Simulation summary

substitutional C on the Si site with added F near the SiO₂/4H-SiC{0001} interface, 5.8 Å inside 4H-SiC from interface 1, SiO₂/4H-SiC on the (0001) Si face by TASK (remark: one site in one model; shallow levels aren't counted; includes a wider rearrangement of the stack) -> thermodynamically stable charge state with E_F at the 4H-SiC valence band maximum 3 e, defect charge state with the Fermi level at the conduction band edge of 4H-SiC -1 e